Simulation summary

With HSE06, we obtain for Ca₂BiNbO₆ (C2/m, No. 12) a mean distance from the Ca site to its 5 nearest neighbours of 2.388 Å.
Calculations on Ca₅Bi₂O₂ (P4/mmm, No. 123) with optB86b-vdW yield a hole mass (harmonic mean over directions) of 0.183 m_e.